1. Ba2La4Sb3O2 (space group I4/mmm): r2SCAN+rVV10 formation enthalpy -2.00 eV/atom
2. NbCo (space group Cmcm): r2SCAN formation enthalpy -0.06 eV/atom
3. CaSn2S4 (space group Pnma): r2SCAN+rVV10 formation enthalpy -1.00 eV/atom
4. PbZn(SeO4)2 (space group R-3): r2SCAN formation enthalpy -1.00 eV/atom